r²SCAN+rVV10 gives one Ca atom on suspended single-layer 1H-WSe2 with two adjacent Se2 double vacancies, each an empty column (adsorption geometry, 77-atom sheet under periodic boundary conditions) an ε_HOMO relative to E_vac on the atom's side of -4.68 eV and a LUMO energy relative to the vacuum level on the atom's side of -3.90 eV.

DFT (r2SCAN) predicts that a Zn atom (bonded to 4 O; 3.07 Å from the defect) at an O vacancy holding one H (charge -1; as H on metal; the missing O was bonded to 2 In and 1 Ga; nearest metals In at 1.6 Å, Ga at 2.4 Å, In at 2.4 Å, Ga at 2.8 Å and Zn at 3.1 Å) in amorphous In-Ga-Zn oxide (In:Ga:Zn = 2:3:1) (remark: not checked against measurements; a learned potential made the glass; metals trap two of the electrons, and in HSE06 such forms are almost never as stable as charge +1; without the cell's charged background, about 0.2 eV higher per unit of positive charge; with the core hole its sign may differ) has an initial-state chemical shift of the Zn 1s binding energy from its mean in the defect-free film of 0.48 eV and a Zn 1s binding energy shift without final-state effects, relative to the same atom in the absence of the defect of 0.35 eV.

PBEsol ΔSCF on r²SCAN geometries predicts that Ti on In's site next to a vacancy of In in bixbyite In2O3 in Ia-3 (charge -2, on the In site with 6 O at 2.18 Å and the In site with 6 O at 2.13 to 2.23 Å, atom: Ti with 6 O at 1.82 to 2.23 Å, part of the defect) (remark: such values missed their lab check, which had only other elements) has a Ti 2p XPS chemical shift vs. Ti on the In site (q = +1) of -1.24 eV.

HSE06 on r²SCAN geometries predicts that an O atom (bonded to 4 Zn at 1.93 to 2.08 Å) in Ga-Zn-O in the amorphous phase (Ga:Zn at. ratio 1:5) (sample 3, generated by quenching, no defect introduced) (remark: such values missed their lab check; a learned potential made the glass) has a ¹⁷O quadrupolar coupling constant C_Q of 2.33 MHz.

r²SCAN+rVV10 gives Be-Hf co-doped h-BN-like GaN (12.5% Be, 12.5% Hf of cation sites), constrained to be planar (unstressed, disorder represented by a single Ga36Be6Hf6N48 quasirandom cell) a Ga effective coordination number of 3.6, an average bond length lav of Ga of 1.943 Å, a Hf effective coordination number of 4.3, an average bond length lav of Hf of 2.062 Å, a Be effective coordination number of 2.9 and an average bond length lav of Be of 1.747 Å.

DFT (r2SCAN) predicts that a Zn atom (bonded to 4 O; 3.37 Å from the defect) at an O vacancy with one H 2.5 Å away (charge -1; as H on metal; the missing O was bonded to 3 In and 1 Zn; the metals nearest to the vacant site are In at 1.6 Å, In at 1.8 Å, Zn at 2.7 Å, In at 2.7 Å and In at 3.3 Å) in amorphous InGaZnO_x (In/Ga/Zn molar ratio 5/1/3) (remark: not checked against measurements; a learned potential made the glass; metals trap two of the electrons, and in HSE06 such forms are almost never as stable as charge +1; without the cell's charged background, about 0.2 eV higher per unit of positive charge; with the core hole its sign may differ) has an initial-state chemical shift of the Zn 1s binding energy from its mean in the defect-free film of -0.44 eV and a Zn 1s binding energy shift without final-state effects, relative to the same atom in the absence of the defect of -0.05 eV.

PBEsol ΔSCF on r²SCAN+rVV10 geometries predicts that an N atom (bonded to C and Ta, and to Ru of the surface) of intact adsorbed Ta(NtBu)(NEt2)3 on bare (0001)-oriented ruthenium surface (at a coverage of 0.63/nm²) (remark: not checked against measurements) has a core-level N 1s binding-energy shift (relative to N bonded to C and Ta in gaseous Ta(NtBu)(NEt2)3, after adding the adsorbate-free surface's work function) of 0.37 eV.

HSE06-D3(BJ)//r²SCAN+rVV10 with a ωB97M-V cluster correction predicts that the etch step (*Ge)2(*SiH)Ge• + C2F6(g) → (*Ge)2(*SiH)GeF + CF3(CF2)(g) (the dangling bond taking F from C2F6) on Si0.5Ge0.5(100)-(2×1), with one H on each dimer atom (1.22 nm² cell) (remark: not checked against measurements; one random arrangement of the alloy) has an energy change on adsorption of the intact reactant (negative if bound) of -0.20 eV, a reaction energy ΔEr (free reactants → free products) of 0.60 eV, a ΔE (separated reactants → adsorbed products) of 0.35 eV and a desorption energy of the gas-phase product of 0.26 eV.

rev-vdW-DF2 with HSE06 band edges predicts that barium incorporated on the hafnium sublattice (BaHf) in 1T-HfS2 (each chemical potential set to the energy per atom of the pure element) (remark: not checked against measurements) has a midgap formation energy of 2.64 eV and a ground-state defect charge for EF − EV = Eg/2 of 0.00 e.

r²SCAN+rVV10 predicts that layered hexagonal (held flat) Al0.67Sc0.33N with C on 2.08% of the anion sites and O on 2.08% of the anion sites (unstressed, disorder represented by a single Al32Sc16CN46O quasirandom cell) has an O effective coordination number of 3.7, an average bond length lav of O of 2.009 Å, a C effective coordination number of 4.8 and an average bond length lav of C of 2.040 Å.

B3LYP-D4/C-PCM predicts that the transition state in the aqueous oxidation of the Si-Ge bond of Si(GeH3)3-GeH3 (a cluster model of SiGe) by ClO⁻ (3 further explicit waters, etchant at 1 mol/L, one-step oxidation; at this point: Si-O forms, Ge-O forms, Si-Ge breaks and O-Cl breaks) has a Si-Ge bond distance (bond to the leaving group) of 2.473 Å, an imag. freq. (abs. value) of 316 1/cm, a forming Si–O bond distance of 1.828 Å and a ∠(incoming group···central atom–leaving group) of 77 degrees.

DFT (r2SCAN) predicts that vanadium diffusion by exchange with a vacancy in AlNi in Pm-3m (substitutional on the Ni site, paired with V_Ni) (remark: not checked against measurements; an upper bound; activation energies built on it missed their lab check) has a migration energy for three-dimensional diffusion of 2.90 eV and a peak energy of the highest impurity–vacancy exchange step, measured from the most strongly bound impurity–vacancy pair of 2.46 eV.